Calculated properties

## Li2HfWO6 (space group R3)
SevenNet-0 (machine-learned potential) results
remark: without LO-TO splitting
highest-frequency Γ mode without LO–TO splitting: 838 cm⁻¹

## Sn2PbP2 (space group P-4m2, tetragonal)
DFT-PBE results
remark: without LO-TO splitting
highest-frequency Γ mode without LO–TO splitting: 181 cm⁻¹

## Cd2AsCl (space group P3m1, trigonal)
DFT-PBE results
remark: without LO-TO splitting
highest-frequency Γ mode without LO–TO splitting: 198 cm⁻¹

## ScSi2VO8 (space group I-4m2, tetragonal)
SevenNet-l3i5 (machine-learned potential) results
remark: without LO-TO splitting
highest-frequency Γ mode without LO–TO splitting: 970 cm⁻¹